DFT results

Within r²SCAN, V2Pt (space group I4/mmm) is found to have a net magnetization of 0.00 μB per atom.

CeNb3O9 (space group I4mm) was studied in r²SCAN, where its net magnetization equals 0.00 μB per atom.

Within r2SCAN+rVV10, CaSiP2 (space group I-42d) is found to have a net magnetization of 0.00 μB per atom.

Within r2SCAN+D3, Mg(OH)2·H2O (space group Cc) is found to have a net magnetization of 0.00 μB per atom.

Ga2AlTe3 (space group C2/m) was studied in r2SCAN+rVV10, where its net magnetization equals 0.00 μB per atom.

tetragonal double perovskite Sr2ZnWO6 was studied in HSEsol, where its net magnetization equals 0.00 μB per atom.

Within r²SCAN, Mn3IrH (space group P-4m2) is found to have a net magnetization of 0.00 μB per atom.

Within GGA-PBE, V6SiP (space group Pm-3) is found to have a net magnetization of 0.00 μB per atom.

K3MoSbF5 (space group P-1) was studied in r2SCAN+U, where its net magnetization equals 0.00 μB per atom.

Na3NbSe4 (space group P-43m) was studied in HSE, where its net magnetization equals 0.00 μB per atom.

Pd2HgTe (space group Fm-3m) was studied in r2SCAN+rVV10, where its net magnetization equals 0.00 μB per atom.

Within r²SCAN, Na2ZnSiSe4 (space group C2) is found to have a net magnetization of 0.00 μB per atom.